According to PET-OMat-S (machine-learned potential), a (1 1 0)-oriented surface of RuNiAl2 intermetallic in P4/mmm, tetragonal (8.5 Å film) has a surface energy of 1.88 J/m2.